First-principles data

Formula & Space group & System & Theory & Remark & Result \\
\hline
Pt$_2$ThSe$_4$ & C2/m & - & r2SCAN+rVV10 & - & density 9.36 g cm⁻³; E$_{compound}$ − E$_{competing}$ phases 198 meV atom⁻¹; cohesion energy 5.09 eV per atom \\
NaHg3 & P63/mmc & - & r2SCAN & - & density 10.64 g cm⁻³; E$_{compound}$ − E$_{competing}$ phases -7 meV atom⁻¹; cohesion energy 0.84 eV per atom; electronic DOS g(E$_F$) 0.30 per eV per atom \\
Re2C & P63/mmc & (20-23) surface & r2SCAN & - & γ$_{surf}$ 3.95 J/m² \\
HfTa$_2$Fe$_3$Sb$_3$ & Imm2 & wavelength: 827, thickness: 10 & r2SCAN, from the optical spectrum & - & plasma frequency of the Drude term 2.31 eV \\
PdSeS & P2$_1$2$_1$2$_1$ & - & an optimally tuned hybrid (PBE-based) & - & tuned short-range exact-exchange admixture 17.2 %; Wannier spread Ω of the orbital used for tuning 1.23 Å² \\
CuNi$_6$O$_{12}$ & C2/m & - & r2SCAN & the magnetic order is undecided & total magnetic moment per atom 0.05 μ_B/atom \\
Gd2Y2O4TeCl2 & I4/mmm & - & Meep, on r2SCAN with the gap of HSE06 & - & wire-grid polarisation extinction ratio for 193 nm light 35.3 dB; wire-grid polarizer transmittance at 193 nm 24 % \\
Sr2Ga2O5 & Pbca & - & HSE06 & - & calculated energy band gap 4.83 eV \\
HfBeGa$_2$ & P4/mmm & - & PBEsol & - & density 9.26 g cm⁻³; E$_{compound}$ − E$_{competing}$ phases 65 meV atom⁻¹; electronic DOS g(E$_F$) 0.21 per eV per atom \\
Ga3Rh5O12 & P1 & - & r2SCAN & - & density 7.67 g cm⁻³; E$_{compound}$ − E$_{competing}$ phases 59 meV atom⁻¹; cohesion energy 4.78 eV per atom \\
Ta2MoSi6 & C222 & - & r2SCAN & - & E$_{form}$ -0.43 eV per atom \\
PbBi$_2$Te$_2$Se$_2$ & R-3m & - & HSE06+D3 & - & E$_{form}$ -0.41 eV per atom \\